Within transition-state theory on ωB97M-V//r2SCAN+rVV10, the reaction [C4H9S]* + HfCp(OMe)3 → OMe* + [C4H9S]Hf(C5H5)(OMe)2 (HfCp(OMe)3 = (cyclopentadienyl)trimethoxohafnium) at a full inhibitor layer of butanethiol (bound by BuSH + OH* → C4H9S* + H2O; 3.3 per nm²) on OH-terminated amorphous HfO2 (6.7 OH nm⁻²) (1.19 nm² supercell, gas pressure 10 Pa) (remark: not checked against measurements; from a constrained structure, not a true saddle; in the adsorbed product the ligand only bridges to the surface; one patch of a glass that a learned potential made; with estimated vibrations) is found to have a log10 of the back-reaction rate constant in s⁻¹ at 250 °C of 11.9.